compound	symmetry	theory	result	experiment
La6Ge3S14	P3	r²SCAN	mean electron effective mass 1.00 electron masses	-
V4FeRu	P4/mmm	r²SCAN	absorption of a small sphere in water (400 to 700 nm) 8.2 μm²/μm³; absorption of a small sphere in water (700 to 1350 nm) 3.6 μm²/μm³	-
Rb2WCl2F4	C2/m	r2SCAN+U	energy above hull 0.0 meV/atom; density 4.25 g/cm³	-
Sn2TeSe3	Pm	r2SCAN+rVV10	elastic constant (C11) 26.0 GPa; elastic constant (C12) 13.4 GPa; elastic constant (C13) 13.5 GPa; elastic constant (C22) 100 GPa; elastic constant (C23) 28.6 GPa; elastic constant (C33) 101 GPa	-
C7H3AgN2O2S	P2_1/c	HSE06	calculated band gap 3.0 eV	-
Sr2RhPd3Sb4	P-4m2	r²SCAN	interband ε2 (3 eV) 6.8; interband ε2 (5 eV) 7.8	-
Zr5Sn3Sb	P6_3/mcm	r²SCAN	field gradient Vzz (Sn) 7.45 ×10²¹ V/m²; field gradient's asymmetry (Sn) 0.85; field gradient Vzz (Sb) 24.4 ×10²¹ V/m²; field gradient's asymmetry (Sb) 0.00; quadrupole coupling size (Sb) 320 MHz; highest NQR line (Sb) 96.0 MHz	-
Ra2Mn2OSe2F2	I4/mmm	r²SCAN	volume 21 Å³ per atom	-
Y4Bi2N	I4/mmm	r2SCAN+rVV10	plasma frequency 3.22 eV; rms Fermi velocity 3.73 ×10⁵ m/s; resistivity times mean free path 19.6 ×10⁻¹⁶ Ω m²; lowest plasma frequency 2.75 eV; highest plasma frequency 3.43 eV; resistivity times mean free path along best axis 17.6 ×10⁻¹⁶ Ω m²	-
BaSn2O3	Pca2_1	r2SCAN+rVV10 shifted to the HSE06 gap	calculated onset above band gap 0.11 eV; onset of direct absorption at 10 per μm 2.44 eV; direct absorption at 589 nm 5.4 per μm; efficiency of an ideal solar cell 0.5 μm thick by direct absorption 21.9 %	-
KYb(NH2)4	C2/c	r²SCAN	electrons per atom (filled shells, K 3p) 6.0; band centre from the valence band top (filled shells, K 3p) -12.71 eV; electrons per atom (filled shells, Yb 5d) 1.2; band centre from the valence band top (filled shells, Yb 5d) -2.65 eV; electrons per atom (filled shells, Yb 4f) 13.1; band centre from the valence band top (filled shells, Yb 4f) -1.26 eV	-
Sc2CrF8	C2/m	r2SCAN+U	gap slope with pressure -24.3 meV/GPa; calculated gap slope with log volume 1.95 eV; calculated least direct gap slope with log volume 1.60 eV; log moment slope with log volume 0.01; hydrostatic bulk modulus 80.3 GPa	-
Mg2Ni2Ge	Immm	r²SCAN	field gradient Vzz (Mg) 1.09 ×10²¹ V/m²; field gradient's asymmetry (Mg) 0.61; quadrupole coupling size (Mg) 5.24 MHz; highest NQR line (Mg) 1.48 MHz; field gradient Vzz (Ni) -4.20 ×10²¹ V/m²; field gradient's asymmetry (Ni) 0.39	-
L21 Ni2HfAl	-	r²SCAN	elastic constant (C11) 238 GPa; elastic constant (C12) 141 GPa; elastic constant (C44) 50.9 GPa	-
Pd8Sn2Sb	Immm	r²SCAN	field gradient Vzz (Sn) -3.14 ×10²¹ V/m²; field gradient's asymmetry (Sn) 0.54; field gradient Vzz (Sb) 4.95 ×10²¹ V/m²; field gradient's asymmetry (Sb) 0.77; quadrupole coupling size (Sb) 65.1 MHz; highest NQR line (Sb) 17.9 MHz	-
Y6As5F	C2/m	r²SCAN	volume 24 Å³ per atom	-
ScMgRhIn3	Pmma	r²SCAN	mean Bader basin volume (Sc) 13.9 Å³; mean Bader basin volume (Mg) 6.2 Å³; mean Bader basin volume (Rh) 24.0 Å³; mean Bader basin volume (In) 26.6 Å³	-
InNb4O5F	P4/mmm	r²SCAN	unscreened plasma energy of free electrons 2.53 eV; least unscreened plasma energy over polarisations 0.77 eV; lowest plasmon 12.60 eV; sunlight absorbed by an opaque piece 62 %; daylight through a 10 nm film 35 %; width of hyperbolic range 0.34 eV	-
C4H5AgN2	P2_1/c	r2SCAN+rVV10	nearest neighbours (C–H) 1.08 Å; nearest neighbours (C–N) 1.34 Å; nearest neighbours (Ag–N) 2.06 Å	-
MnPdS2	R-3m	r²SCAN	log moment slope with log volume 1.42; hydrostatic bulk modulus 57.4 GPa	-
YRhAl	Pnma	r²SCAN	permittivity at 633 nm (ε1) 0.17; permittivity at 633 nm (ε2) 14	-
RhGaAl	I4mm	r²SCAN	electrons per atom (filled shells, Rh 4d) 8.4; band centre from the Fermi level (filled shells, Rh 4d) -3.07 eV; electrons per atom (filled shells, Ga 4s) 1.0; band centre from the Fermi level (filled shells, Ga 4s) -7.28 eV; electrons per atom (filled shells, Ga 4p) 2.2; band centre from the Fermi level (filled shells, Ga 4p) -4.34 eV	-
Cu2GeTe2Se	Imm2	r2SCAN+rVV10	mean Bader basin volume (Cu) 16.1 Å³; mean Bader basin volume (Ge) 20.0 Å³; mean Bader basin volume (Te) 33.8 Å³; mean Bader basin volume (Se) 27.9 Å³	-
BaAgAuZn	R3m	r²SCAN	states at the Fermi level 0.46 per eV per atom	-
TlGa(SeO4)2	C2/m	r2SCAN shifted to the HSE06 gap	onset of direct absorption at 1 per μm 4.86 eV; calculated onset above band gap 0.30 eV; onset of direct absorption at 10 per μm 5.48 eV; direct absorption at 589 nm 0.00 per μm; efficiency of an ideal solar cell 0.5 μm thick by direct absorption 0.0 %	-
NaV2Cl8	C2/m	r2SCAN+U+rVV10	formation energy -1.4 eV per atom	-
ScPd9Sb2	P4/mmm	r²SCAN	absorption of a small sphere in water (400 to 700 nm) 13 μm²/μm³; absorption of a small sphere in water (700 to 1350 nm) 3.9 μm²/μm³	-
Zr6FeSe2	P-62m	r²SCAN	mean Bader charge (Zr) 0.86 e; mean Bader charge (Fe) -1.89 e; mean Bader charge (Se) -1.63 e	-
Tl2CdUS4	P2/m	r2SCAN+rVV10	other spins edge below the valence band top 0.99 eV; other spins edge above the conduction band bottom 0.43 eV	-
full-Heusler Ni2TiSn	-	r²SCAN	shear modulus 46.2 GPa; Young's modulus 127 GPa; Poisson ratio 0.38; density 8.45 g/cm³; hydrostatic bulk modulus 173 GPa; universal anisotropy index 2.8	density 8.35 g/cm³ (AlCu2Mn type, powder, X-ray density)
LaCoIr2Ga4	R-3m	r²SCAN	electrons per atom (filled shells, Ir 5d) 8.1; band centre from the Fermi level (filled shells, Ir 5d) -2.89 eV; electrons per atom (filled shells, Ga 4s) 1.1; band centre from the Fermi level (filled shells, Ga 4s) -7.16 eV; electrons per atom (filled shells, Ga 4p) 2.1; band centre from the Fermi level (filled shells, Ga 4p) -3.83 eV	-
C14H12Cl6Si2	P-1	r2SCAN+rVV10	electrons per atom (filled shells, Si 3p) 1.9; electrons per atom (filled shells, C 2p) 3.2; electrons per atom (filled shells, H 1s) 0.7; band centre from the valence band top (filled shells, H 1s) -5.17 eV; electrons per atom (filled shells, Cl 3p) 5.4; band centre from the valence band top (filled shells, Cl 3p) -3.14 eV	-